Simulation summary

r²SCAN+rVV10//rev-vdW-DF2 predicts that the surface reaction Pt(acetylacetonate)* + O* → Pt* + CH₃C(O)₂CHC(CH₃)O* on Pt(111) (acac: acetylacetonate) (remark: this method puts whole depositions too far uphill) has a ΔE_rxn (species adsorbed separately) of 0.70 eV. rev-vdW-DF2 gives the band of the O-H stretch of OH bonded to two Hf (one mode per cell) at the reacting site before the step O-H* + (O)2HfCl2* → (O)3HfCl* + HCl (earlier: HfCl4 binds at O-H and loses Cl as HCl, then the grafted group loses Cl as HCl to another O-H; one surface proton had also moved) on hydroxylated monoclinic HfO₂(001) slab carrying 7.6 bridging OH groups per square nanometer (1.1 nm² surface cell) (remark: not checked against measurements) a surface-normal component of the infrared intensity per cell of 6.7 km/mol. rev-vdW-DF2 gives an ordered monolayer of the alcohol C10H5F17O (R-OH → RO* + H*, R = 1H,1H,2H,2H-perfluorodecyl, H* on a surface anion) on bare tetragonal SrTiO3(001), SrO-ended (molecules packed at 1.65 per nm², 1 to a cell) (remark: this kind of calculation missed its lab check) a monolayer thickness (top atom of the uncoated surface to top atom of the molecules, excluding H) of 8.4 angstrom. r²SCAN+rVV10 predicts that Pca2₁ Hf₀.₅Zr₀.₅O₂ with Sc on 9.38% and V on 9.38% of the cation sites (stress-free, single Hf₁₃Zr₁₃Sc₃V₃O₆₄ special quasirandom structure, collective polarization reversal through the nonpolar tetragonal intermediate) (remark: not checked against measurements) has an activation barrier for ferroelectric switching of 37.1 meV per formula unit, an E_reversed − E_initial (dopants fixed in place) of -0.9 meV per formula unit and a ½ΔP on switching, c-axis component of 44.0 μC/cm². RPBE//rev-vdW-DF2 predicts that the reaction SiH3CH3* → CH3* + SiH3* on Si-terminated tetragonal MoSi2(112) precovered with 4.0 PF3 per nm² (1.24 nm² cell) (remark: the surface itself rearranges; the layer rearranges into a lower form than its reference; the layer has a lower arrangement that the search missed; counts from the reactant's rearranged layer; the top may be too high, as its layer is in a higher form than the reactant's; the search may have missed a lower arrangement of the layer; only an estimate, as no saddle converged; the reactant is unbound in this method, so this means little) has an activation energy from the adsorbed reactant of 1.86 eV. r²SCAN+rVV10 gives the reaction Si-O + HCl → Si-Cl + H-O of one molecule with one Si-O bond in ordinary-density a-SiO₂ constructed with a bond-switching algorithm (for one representative 1.62 Å Si–O bond, attacked Si coordinated by 4 O, leaving O by 2 Si, Si–O–Si angle 127°) (remark: not checked against measurements; the glass is a bond-switching model) a relative energy ΔE of the reactant complex (free gas + empty glass = 0) of -0.33 eV. r²SCAN on HSE06 geometries predicts that the complex formed by a zirconium atom occupying an aluminum lattice site and a lanthanum atom occupying an aluminum lattice site in α-Al₂O₃ (charge -1, spin 1, about C1 symmetry, nucleus: O with 3 Al at 1.82 to 2.02 Å and 1 La at 2.42 Å, 3.35 Å from the atom with the most spin) (remark: in a test radical the isotropic part was over 25% off the all-electron value) has a Fermi contact hyperfine coupling a_iso of ¹⁷O of -7.13 MHz and an anisotropic ¹⁷O hyperfine coupling constant b (A∥ = a + 2b) of -1.70 MHz. PBEsol on r²SCAN geometries gives Ag on Nb's site at the coherent twin boundary on (112) in Nb in Im3̄m, no. 229 (with an in-plane translation away from the ideal structure) (remark: not checked against measurements; the reference site may not be converged) an E_seg at the site nearest the fault plane, negative for binding of -0.060 eV. HSE06 gives Ga on In's site beside a vacancy of Se in free-standing monolayer InSe (remark: a charge is only barely stable) a ground-state charge for electron chemical potential at midgap of 0.00 e, a most positive thermodynamically stable charge of 2 e and a most negative stable charge state of -1 e. RPBE predicts that Co in P6₃/mmc, no. 194 (sheared along [112̄3̄] on (112̄2), cell otherwise free to relax) has a Cauchy shear stress τ under 1.4% shear deformation of 1.55 GPa, a Cauchy shear stress τ under 3.5% shear deformation of 3.83 GPa, a Cauchy shear stress τ under 7% shear deformation of 6.99 GPa, a Cauchy shear stress τ under 8.8% shear deformation of 7.78 GPa, a Cauchy shear stress τ under 9.4% shear deformation of 7.84 GPa and a Cauchy shear stress τ under 10.5% shear deformation of 7.67 GPa. CCSD(T)//ωB97X-D3(BJ) gives the gas-phase dissociative electron attachment e⁻ + ScCl2(OtBu) → ScCl(OtBu)⁻ + Cl (remark: not checked against measurements; spin-contaminated) a thermodynamic threshold (T = 0 K) of 4.19 eV. HSE06 gives the complex formed by a substitutional gallium dopant and a substitutional aluminum dopant in diamond cubic Si in Fd3̄m, no. 227 (spin state with total moment 0 μB for defect charge 0 and 1 μB for defect charge -1) (remark: such values missed their lab check) a structural relaxation energy of the q = 0 state from the atomic positions of the q = -1 state of 0.21 eV, a Huang–Rhys factor in charge state 0, starting from the geometry of charge state -1 of 11, an energy of the effective phonon mode at charge 0, 1D configuration coordinate for the 0/-1 transition of 19 meV, a structural relaxation energy of the q = -1 state from the atomic positions of the q = 0 state of 0.32 eV, a Huang–Rhys factor in charge state -1, starting from the geometry of charge state 0 of 11 and an energy of the effective phonon mode at charge -1, 1D configuration coordinate for the 0/-1 transition of 29 meV. rev-vdW-DF2 on r²SCAN+rVV10 geometries gives the reaction Si-O + H2S → Si-SH + H-O of one molecule with one Si-O bond in HfSiO₄ in non-crystalline form (for one representative 1.62 Å Si–O bond, attacked Si coordinated by 4 O, leaving O by 2 Si, Si–O–Si angle 138°) (remark: the same calculation in r2SCAN+rVV10 missed its lab check on reaction energies; a learned potential made the glass; other bonds change too; the search is unsure in glasses with a metal) an overall reaction energy from the free gas molecule and guest-free glass to the product (negative if downhill) of 0.65 eV. r²SCAN+rVV10 + harmonic transition-state theory on rescaled r²SCAN geometries and vibrations predicts that helium interstitial migration in Ti₂N in P4₂/mnm, no. 136 (along the fastest direction [001], He pressure of 1 bar, assuming a dilute solution and no compound formation) (remark: not checked against measurements; in at least one functional the barrier is too small to resolve; rough, as the barrier is comparable to kT) has a log10 permeability in atoms/(m·s) at 100 °C of -26.7, a log10 permeability in atoms/(m·s) at 400 °C of -7.6 and a log10 permeability in atoms/(m·s) at 800 °C of 1.2. r²SCAN+rVV10 gives a neutral As atom on P's site in clean (2×4)-reconstructed (001) surface of GaP with mixed dimers (2.36 nm² supercell) an average distance from the arsenic atom in the uppermost atomic layer to the host atoms bonded to it of 2.49 angstrom, an average arsenic–host bond length (arsenic in the third atomic layer) of 2.50 angstrom, a mean length of the As atom's bonds to the host in the fifth atomic layer of 2.45 angstrom and a mean length of the As atom's bonds to the host (in the seventh atomic layer) of 2.43 Å. r2SCAN gives an O atom (bonded to 1 In and 3 Zn; 2.85 Å from the defect) at interstitial H (charge -1; as H on metal; nearest metals Zn at 1.7 Å, Zn at 1.7 Å, Zn at 1.7 Å, Zn at 3.3 Å and Zn at 3.4 Å) in In-Zn-O in the amorphous phase (In:Zn at. ratio 1:5) (remark: such values missed their lab check; a learned potential made the glass; usually not the lowest form at this charge) a C_Q(¹⁷O) of -1.19 MHz and an electric field gradient asymmetry parameter of 0.53.